Computed values

At the DFT (r2SCAN) level, a sheet of MoSSe (isotropic in-plane strain of -1%) shows an E_vac − E_CBM of 4.1 eV. At the BLYP level, a sheet of Sn2BiNbO6 shows an E_vac − E_CBM of 2.5 eV. According to DFT (PBEsol), a sheet of indium monotelluride has an E_vac − E_CBM of 3.9 eV. According to rev-vdW-DF2, a sheet of ordered GeSe0.5Te0.5 has an E_vac − E_CBM of 3.8 eV. According to DFT (PBE), a sheet of HfSnSeS3 (+0.8% in-plane uniaxial strain perpendicular to the shortest lattice vector) has an E_vac − E_CBM of 6.2 eV. According to DFT (r2SCAN), a sheet of tin disulfide (isotropic in-plane strain of +4.5%) has an E_vac − E_CBM of 5.4 eV. At the DFT (r2SCAN) level, a sheet of TiPtS3Se (remark: doubtful) shows an E_vac − E_CBM of 5.3 eV. At the DFT-LDA level, a sheet of RuNiCl6 shows an E_vac − E_CBM of 5.8 eV. According to hybrid DFT (HSE06), a sheet of Sc2SeTe2 (+1.2% uniaxial strain in its plane, at right angles to a shortest lattice vector) (remark: doubtful) has an E_vac − E_CBM of 4.4 eV. At the DFT (PBE) level, a sheet of ordered Hf0.5Zr0.5Se3 (remark: doubtful) shows an E_vac − E_CBM of 4.9 eV. According to HSE06@PBE, a sheet of ordered Cd0.5Hg0.5Br2 (+1.6% in-plane uniaxial strain perpendicular to the shortest lattice vector) has an E_vac − E_CBM of 4.6 eV. At the hybrid DFT (HSE06) level, a sheet of GeSb2Se2Te2 (+1.5% uniaxial strain along a shortest lattice vector) (remark: doubtful: the step to a band edge, which was taken from another method's bands, may not hold here) shows an E_vac − E_CBM of 5.0 eV.